DFT results

DFT-PBEsol gives a (010) film of Hf2ZnSi (approximately 9 Å thick, indexed in the ordered unit cell, with Hg on the outermost Zn sites) a mean distance to the closest neighbouring atom of 2.592 Å, an out-of-plane distance between the outermost atoms of 8.454 Å and a shortest interatomic distance between a substituted site and the remainder of the film of 2.829 Å.
DFT-r2SCAN gives a (1 1 1)-oriented surface of vacancy-ordered double perovskite rubidium hexaiodopalladate(IV) (19.1-Å-thick slab) a mean distance to the closest neighbouring atom of 2.975 Å, a film thickness t from the outermost nuclear positions of 16.20 Å and a minimum interatomic distance of 2.704 Å.
DFT-r2SCAN predicts that tetragonal BaSr3Sb2O (1 0 0) in #107 (7.4-Å-thick slab) has a mean distance to the closest neighbouring atom of 2.831 Å, a film thickness t from the outermost nuclear positions of 5.429 Å and a minimum interatomic distance of 2.440 Å.
DFT-r2SCAN predicts that cubic YRhSb (1 1 0) in #216 (9.1-Å-thick slab) has a mean distance to the closest neighbouring atom of 2.685 Å, a film thickness t from the outermost nuclear positions of 6.903 Å and a minimum interatomic distance of 2.681 Å.
DFT-PBEsol predicts that the (100) surface of SrMg4 in I4/m (10.8 Å film) has a mean distance to the closest neighbouring atom of 3.113 Å, a film thickness t from the outermost nuclear positions of 9.239 Å and a minimum interatomic distance of 2.905 Å.
DFT-r2SCAN predicts that tetragonal SrPd4Si2 (0 0 1) in #136 (9.4-Å-thick slab) has a mean distance to the closest neighbouring atom of 2.533 Å, a film thickness t from the outermost nuclear positions of 8.110 Å and a minimum interatomic distance of 2.405 Å.
DFT-r2SCAN gives monoclinic LaPd2Sn2 (1 1 0) in #12 (13.0-Å-thick slab) a mean distance to the closest neighbouring atom of 2.732 Å, a film thickness t from the outermost nuclear positions of 12.04 Å and a minimum interatomic distance of 2.636 Å.
r²SCAN+D3(BJ) predicts that a sheet of monoclinic ordered Sb2Se1.5Te1.5 in #8 (layer number N = 1) has a mean distance to the closest neighbouring atom of 2.905 Å, an out-of-plane distance between the outermost atoms of 7.149 Å, a lattice parameter a of 4.140 Å and a lattice constant b of 7.169 Å.
DFT-r2SCAN predicts that monoclinic La2PdGe2 (0 1 0) in #12 (6.6-Å-thick slab) has a mean distance to the closest neighbouring atom of 2.707 Å, a film thickness t from the outermost nuclear positions of 4.604 Å and a minimum interatomic distance of 2.465 Å.
DFT-PBEsol gives the (10-10) surface of FeB2 in P63/mmc (4.8 Å film) a mean distance to the closest neighbouring atom of 1.796 Å, a film thickness t from the outermost nuclear positions of 2.988 Å and a minimum interatomic distance of 1.690 Å.
DFT-r2SCAN predicts that monoclinic Ag5Cu3 (1 0 0) in #12 (13.5-Å-thick slab) has a mean distance to the closest neighbouring atom of 2.620 Å, a film thickness t from the outermost nuclear positions of 13.26 Å and a minimum interatomic distance of 2.447 Å.
DFT-r2SCAN gives hexagonal TiCu2 (10-10) in #191 (7.3-Å-thick slab) a mean distance to the closest neighbouring atom of 2.448 Å, a film thickness t from the outermost nuclear positions of 6.040 Å and a minimum interatomic distance of 2.409 Å.